First-principles data

Si₂H₆(ads) → 2 SiH₃(ads) on Ir(111) with 7.8 preadsorbed Si atoms per nm², 1.03 nm² cell / optB88-vdW//rev-vdW-DF2 (remark: the same calculation in rev-vdW-DF2 missed its lab check on clean surfaces' barriers) / activation energy (Ea) relative to the adsorbed reactant state: 0.85 eV / reverse barrier height, Eb,rev, from products at infinite separation on the surface: 2.08 eV / TS energy vs. gas-phase reactant: 0.43 eV
transformation of Si(OH)₃(CH₃) plus HF into SiF(OH)₂(CH₃) plus H₂O under aqueous conditions, undissociated molecules at 1 mol/L in pure water, no explicit solvent / r2SCAN-D4/SMD//B3LYP-D4 (remark: checked against only a few measurements; the continuum hydrates HF too weakly) / reaction Gibbs energy ΔrG at 25 °C: -40.9 kJ/mol